First-principles data

When ZnBeSe2 (P-4m2) is calculated with r²SCAN, the magnetization M is 0.00 μB per atom. We ran r2SCAN+U on the (211) face of GeV2O4 (No. 227) and found that its E_surf is 1.12 J m⁻².